First-principles data

Compound; Space group; System; Functional; Remark; Result
monoclinic HfO2; P21/c; Al on Hf's site next to Sn on Hf's site, in its lowest form at each charge; HSE06; not checked against measurements; "hydrostatic strain-induced shift in formation energy for charge state q = -3 at ΔV/V = -1.5%, with EF at the valence band maximum 248 meV; hydrostatic strain-induced shift in formation energy for charge state q = -3 at ΔV/V = +1.5%, with EF at the valence band maximum -201 meV; E_form(ε_biax = -2%) − E_form(ε_biax = 0), (001) plane, q = -3, EF = EV 351 meV; E_form(ε_biax = +2%) − E_form(ε_biax = 0), (001) plane, q = -3, EF = EV -358 meV; strain-induced shift in formation energy for charge state q = -3 with EF at the valence band maximum, uniaxial stress along [100], ε = -1% 198 meV; strain-induced shift in formation energy for charge state q = -3 with EF at the valence band maximum, uniaxial stress along [100], ε = +1% -200 meV"
ligand substitution [Ce(C2O4)(H2O)6]²⁺ + C2O4²⁻ ⇄ [Ce(C2O4)2(H2O)5]⁰ + H2O in aqueous medium; -; ligand, in any protonation state: oxalate; PBE0-D3(BJ)/SMD//B3LYP-D4 with no outer waters; "the same calculation in ωB97M-V/SMD missed its lab check; the method's mean absolute error on like measurements is 10.0 log units"; log stability constant (log₁₀ K) at 25 °C 18.6
low quartz (SiO2); -; O_i–Zr_Si center, overall spin moment 1 μB when the defect charge is -1, 0 μB when it is -2, metastable arrangement when it is -2; DD-r²SCAN; such values missed their lab check; "structural relaxation energy of the q = -1 state from the atomic positions of the q = -2 state 2.50 eV; structural relaxation energy of the q = -2 state from the atomic positions of the q = -1 state 2.53 eV"
hydroxylated wurtzite ZnO(0001), with 5.6 bridging OH per nm²; -; "C atom (in C4H10AlO; bonded to 3 H and Al) of the adsorbed product of the step O-H* + AlMe2(OiPr) → O-AlMe(OiPr)* + CH4, coverage 0.92 per nm²"; PBEsol ΔSCF on r²SCAN+rVV10 geometries; "its lab check passed, but had no case like this; the slab has an unscreened polarization field; the slab's own field lowers the top's lines by roughly 0.2 eV against the substrate's; the product may have lower forms"; C 1s core ionization energy (relative to the vacuum level of the surface with no adsorbate, calibrated using one experimental peak) 286.82 eV
alpha-As2Se3; -; Ni_As, 4e Wyckoff site, 3 Se neighbours, mean distance 2.42 Å; DD-RSH-CAM; "a less sure level; this method missed its lab check on levels"; "zero-phonon line for electron capture in charge state 0 1.65 eV; Franck–Condon relaxation energy on electron trapping by the 0 charge state 0.28 eV; average phonon energy for electron capture in charge state 0 20 meV; lower-bound estimate of the Huang–Rhys parameter S for electron trapping in charge state 0 14.0; classical nonradiative multiphonon (NMP) barrier for electron capture in charge state 0 1.67 eV; luminescence peak if a centre of charge 0 captures an electron radiatively 1.37 eV"
hexagonal ZrB2; P6/mmm, No. 191; Os_B, chemical-potential range limited by precipitation of the pure elements or by vacancies forming spontaneously, without other compounds as competing phases; PBEsol on r²SCAN geometries; "not checked against measurements; may not be converged with the cell's size"; "defect formation energy of dissolved Os, Zr-rich chemical potentials, bulk Os reference 5.06 eV; defect formation energy of dissolved Os, B-rich chemical potentials, bulk Os reference 6.68 eV"
a-Si:H with 10 at.% H (H12Si108 model); -; reaction Si-H + HCl → Si-Cl + H2 of one molecule with one Si-H bond, mean from a sample of 3 typical bonds; PBE0-D3(BJ) on r²SCAN+rVV10 geometries; "the same calculation in r2SCAN+rVV10 missed its lab check on reaction energies; a learned potential made the glass; some cells of the glass have a lower form"; overall reaction energy from the separated molecule and glass to the reacted glass and gaseous by-product (negative if exothermic) -0.35 eV
adsorbed Ru(cyclo[CCHCHCHCH]) on RuAl(110) with an outermost layer of both Al and Ru atoms; -; -; optB88-vdW//rev-vdW-DF2; "the same calculation in rev-vdW-DF2 missed its lab check; an adsorbate's ring lies on the surface, and has nearly left its metal"; energy of formation from Ru(s), CH4(g) and H2(g) 5.52 eV
aqueous-phase rupture of the Si-H bond of Si(OSiH3)(SiH3)2-H (Si native oxide cluster) by OH⁻ accompanied by N(CH3)4⁺; -; 3 additional explicit water molecules, 1 M preassociated etchant, associative pathway; ωB97M-V/SMD//B3LYP-D4; "this method missed its lab check; in ωB97M-V/SMD it lies below a neighboring minimum, so is no barrier from that side"; free energy of the H-transfer transition state TS3 relative to the isolated reactants at 25 °C 15.7 kJ/mol
reconstructed NH2,NH-terminated amorphous Si3N4 after addition of HCl at 3.4 per nm²; -; recoil ejection of SiCl(NH2) from the surface, SiCl(NH2) recoiling as a unit along the outward normal, bound to the surface by 2 Si–N bonds, its Si initially 1.89 Å below the uppermost atom, 1.16 nm² supercell at 0 K; r²SCAN; a learned potential made the glass; "mean length of its Si-N bonds to the surface before the kick 1.71 Å; Si-N interatomic distance within the group, before the kick 1.73 Å; Si-Cl interatomic distance within the group, before the kick 2.09 Å; average length of the N-H bonds within the group before the kick 1.02 Å; sum of Bader charges over the group's atoms prior to recoil 1.53 e; initial Bader charge of the Si recoil atom 3.03 e"
amorphous SiBCN with 8% H (modelled as Si28B24N54C8H10); -; reaction B-N + HBr → B-Br + H-N of one molecule with one B-N bond, at one 1.47 Å bond picked for a low product, with the attacked B bonded to 3 N, and the leaving N to 3 B at angles of 96° and 118° to the bond; rev-vdW-DF2 on r²SCAN+rVV10 geometries; "the same calculation in r2SCAN+rVV10 missed its lab check on reaction energies; the glass is a bond-switching model; this glass's gap and easiest reactions may be those of defects; the attacked bond doesn't fully break"; overall reaction energy from the free gas molecule and guest-free glass to the product (negative if downhill) -1.86 eV
cubic diamond (C); -; Ag_C, charge 0, spin 3/2, about Td symmetry, nucleus: C with 4 C at 1.52 to 1.54 Å, 5.06 Å from the atom with the most spin, mean of 12 alike; HSE06; -; "smallest-magnitude principal value of the ¹³C hyperfine tensor 1.62 MHz; principal ¹³C hyperfine coupling constant of intermediate magnitude 1.73 MHz; largest-magnitude principal component of the carbon-13 HFC tensor 3.05 MHz; core polarisation term of the ¹³C isotropic HFCC -0.33 MHz"
wurtzite AlN; P63mc; W on Al's site, charge -1, spin 2, about Cs symmetry, nucleus: Al with 4 N at 1.85 to 1.91 Å, 2.92 Å from the atom with the most spin, mean of 2 alike; HSE06; "sensitive to the k-mesh; the isotropic part lacks core polarization"; "aluminum-27 A-tensor principal value closest to zero 2.23 MHz; intermediate-magnitude principal component of A(²⁷Al) 4.02 MHz; ²⁷Al principal hyperfine constant Aii (largest in magnitude) 6.48 MHz"
gaseous Ru(NH2)2Cl2; -; -; PW6B95-D3(BJ)//ωB97X-D3(BJ); -; singlet–triplet gap (ET − ES) 32.4 kJ/mol
a Ga vacancy near the interface of SiO2 on the polar faces of Al0.25Ga0.75N; -; 5.8 Å into the Al0.25Ga0.75N from interface 1, the metal face, (0001), of Al0.25Ga0.75N against SiO2, at a site bonded to 4 N; HSE06; "one site in one model; a metastable level; a broken-symmetry spin state; this method missed its lab check"; "vertical trap level above EV of Al0.25Ga0.75N, charge state +1 → 0 1.32 eV; E_relax after vertical transition (+1 → 0) 0.43 eV; vertical trap level above EV of Al0.25Ga0.75N, charge state 0 → +1 0.29 eV; E_relax after vertical transition (0 → +1) 0.60 eV; configuration coordinate displacement ΔQ for the +1/0 transition 1.8 amu^½ Å"
InGaZnO4; -; recoiling O atom, layered structure with Ga/Zn ordering, lattice parameters b < a < c, bonded to 1 Ga and 3 In, 182-atom cell, 0 K, knock-on direction roughly 3° off [001], 56° away from the nearest bond direction, path passing 1.7 Å from the O atom 4.5 Å ahead, one trajectory after a 15.7 eV recoil; RPBE on r²SCAN geometries; "not checked against measurements; may be off, as a trajectory didn't conserve energy well"; trajectory maximum of E_pot − E_pot(perfect crystal) 11.29 eV
H interstitial in an amorphous Sn-Zn mixed oxide (Sn:Zn = 1:1 by moles of metal); -; simulation cell of 155 atoms, sample ID 3; DD-PBE0; "a learned potential made the glass; not checked against measurements"; "Ec − E(+1/-1) between the ground-state sites of the two charge states (q = -1: hydride only) -0.76 eV; Ec − E(+1/-1), lowest-energy site for each charge state 0.04 eV"
hexagonal MoC; P-6m2, No. 187; Au_i; RPBE on r²SCAN geometries; "not checked against measurements; it pushes an atom of C off its site"; E_sol(Au) vs. bulk Au 11.07 eV
interstitial oxygen near the interface between amorphous HfO2 and the underlying amorphous InGa3Zn2O8; -; 0.0 Å into a-HfO2 from interface 2, q = +2: 2 O neighbours, q = -2: 2 Hf + 1 In + 1 Zn neighbours; TASK; "one site in one model; a metastable level in HSE06; includes a wider rearrangement of the stack; the defect moves or rebonds away from this site; not converged with the cell's size; the same calculation in HSE06 missed its lab check"; (0/-1) charge transition level above the VBM of amorphous InGa3Zn2O8 1.11 eV
the transition state of the gas-phase protolysis SiI3OCH3 + HI → SiI4 + CH3OH; -; singlet path; ωB97X-D3(BJ); -; "imag. freq. (abs. value) 107 cm-1; q_Hirshfeld (first reactant fragment) 0.19 e"
amorphous In-Zn oxide (In:Zn = 5:1); -; defect-free; HSE06 on r²SCAN geometries; "such values missed their lab check; a learned potential made the glass"; "¹⁷O NMR quadrupolar coupling C_Q (mean absolute value, averaged over 7 melt-quench models) 3.11 MHz; mean absolute ¹⁷O quadrupolar coupling constant C_Q (minimum of 7 quenched samples) 3.01 MHz; mean ¹⁷O QCC magnitude (C_Q, highest of 7 quenched configurations) 3.20 MHz; sample-to-sample 1σ of the mean ¹⁷O quadrupolar coupling strength C_Q, 7 quenched samples 0.08 MHz; mean magnitude of the ⁶⁷Zn nuclear quadrupole coupling constant C_Q, averaged over 7 quenched samples 21.1 MHz; mean size of the quadrupole coupling C_Q of ⁶⁷Zn, lowest of 7 quenched samples 18.7 MHz"
O interstitial in an amorphous In-Zn mixed oxide (In:Zn = 1:2 by moles of metal); -; mean over sites, EF = E_CBM, vs. ½O2; HSE06 (relaxed in HSE06); "a learned potential made the glass; not checked against measurements, and a related check on crystals missed"; E^f (q = -2) -0.71 eV
the reaction Ru(CH2CHCHCH2)(CO)3* → Ru(CH2CHCHCH2)(CO)2* + CO* on Ru(0001) precovered with 10.1 O per nm²; -; 1.59 nm² cell; optB88-vdW//rev-vdW-DF2; "the same calculation in rev-vdW-DF2 missed its lab check on clean surfaces' barriers; the barrier may be too high, as the path starts above the reactants' lowest state; the saddle has no imaginary mode on a rigid slab; it binds differently on the clean surface"; difference in gas-referenced transition-state energy between the covered and clean surfaces (covered − clean) 2.16 eV
4H-SiC; -; Sc_Si, polytype 4H, quasicubic (k) Si lattice site, defect charge 0, total spin 1/2, point group ≈ Cs; r²SCAN on HSE06 geometries; -; "combined contribution of all carbon atoms to the net spin magnetisation 0.88 electrons; combined contribution of all scandium atoms to the net spin magnetisation 0.10 electrons; combined contribution of all silicon atoms to the net spin magnetisation 0.02 electrons"
amorphous indium gallium oxide with an atomic In:Ga ratio of 1:1; -; "O atom (bonded to 2 In and 2 Ga; 3.42 Å from the defect) at interstitial H (charge +1; as a hydroxyl; nearest metals In at 2.5 Å, Ga at 2.5 Å, Ga at 2.7 Å, Ga at 3.1 Å and Ga at 3.1 Å)"; r²SCAN; "not checked against measurements; a learned potential made the glass; includes a lasting rearrangement of the glass; without the cell's charged background, about 0.2 eV higher per unit of positive charge; with the core hole its sign may differ"; "initial-state oxygen 1s core-electron binding energy minus its mean value in the film without defects 0.82 eV; ΔEB(O 1s, initial state) with respect to the same site in the defect-free cell 0.14 eV"
Ga2O3 in the amorphous state; -; "Ga atom (bonded to 5 O; 3.93 Å from the defect) at interstitial H (charge -1; as H on metal; nearest metals Ga at 1.6 Å, Ga at 2.3 Å, Ga at 3.0 Å, Ga at 3.1 Å and Ga at 3.2 Å)"; r²SCAN; "not checked against measurements; a learned potential made the glass; usually not the lowest form at this charge; without the cell's charged background, about 0.2 eV higher per unit of positive charge; with the core hole its sign may differ"; "initial-state gallium 1s core-electron binding energy minus its mean value in the film without defects -0.07 eV; ΔEB(Ga 1s, initial state) with respect to the same site in the defect-free cell -0.23 eV"
reaction CpZrCl3* + Al(CH3)2Cl* → CpZrCl2* + Al(CH3)2Cl2* on the Al-terminated ZrAl3(110) surface (D0_23 structure); -; -; harmonic transition-state theory on r²SCAN+rVV10//rev-vdW-DF2; "the same calculation in rev-vdW-DF2 missed its lab check on barriers; further bonds break past the saddle"; "log10 of the site-normalized forward rate constant in s⁻¹ at unit coverages, 200 °C 1.1; log10 of the site-normalized forward rate constant in s⁻¹ at unit coverages, 300 °C 3.0; log10 of the site-normalized forward rate constant in s⁻¹ at unit coverages, 400 °C 4.3; log10 of the reverse rate coefficient in s⁻¹ per surface site at 300 °C, for unit coverages of the reacting species 1.7"
layered hexagonal (held flat) GaN with Sr on 4.17% of the cation sites and Ti on 4.17% of the cation sites; -; stress-free, one quasi-random Ga44Sr2Ti2N48 cell; r²SCAN+rVV10; -; "cell volume normalised by the number of cation sites 22.80 Å3; c/a axial ratio 1.403"
an In vacancy near the interface of pseudomorphic In0.5Ga0.5As on InP(001); -; 3.7 Å into the InP from interface 1, at a site bonded to 4 P; TASK; "one site in one model; a metastable level in HSE06; the defect moves or rebonds away from this site; the same calculation in HSE06 missed its lab check"; Fermi level position above the In0.5Ga0.5As VBM where the stable charge state changes between +1 and 0 0.56 eV
(100) slab of the tetragonal P42/nmc polymorph of ZrO2 between short-circuited Ru(0001) capacitor plates; -; 8 cation planes thick, clamped to the polar phase's lattice, pseudocubic indices, fourfold axis in the plane along the polar phase's long axis, hcp Ru strained to fit the film, abrupt single-domain model; r²SCAN+rVV10; not checked against measurements; "lowest eigenvalue of the in-plane strain tensor of the electrode matched to the film (tension positive) -5.5 %; higher principal epitaxial strain of the electrode on the film (tensile positive) 3.2 %"
Ba-substituted polar orthorhombic Hf0.5Zr0.5O2 with Ba on 3.12% of cation sites and 1.56% of the O sites vacant to compensate it; -; uniform switching with polar-spacer interchange, (001) film, ε_biax = -2%, one quasirandom Zr16Hf15BaO63 cell; PBEsol; "the same calculation in r2SCAN+rVV10 missed its lab check; real films switch at far lower fields"; "forward intrinsic coercive field (maximum-slope estimate from the switching path) 12.9 MV/cm; intrinsic Ec from the steepest slope of the path (backward) 10.3 MV/cm"
substrate-free ZrO2 film with a thickness of 8 cation layers, cut parallel to the (101) plane of the polar Pca21 crystal; -; c as the polar axis, O exchanged for F on the negative surface and F⁻ adsorbed on the positive surface, 3 of each per 1×2 cell of area 74 Å²; r²SCAN+rVV10; not checked against measurements; "Δd_1,2/d_bulk (cation layers counted from the positive-polarization face) -9.9 %; Δd_2,3/d_bulk (cation layers counted from the positive-polarization face) 2.8 %; Δd_4,5/d_bulk (cation layers counted from the positive-polarization face) 1.2 %; Δd_5,6/d_bulk (cation layers counted from the positive-polarization face) -3.1 %; Δd_6,7/d_bulk (cation layers counted from the positive-polarization face) 3.8 %"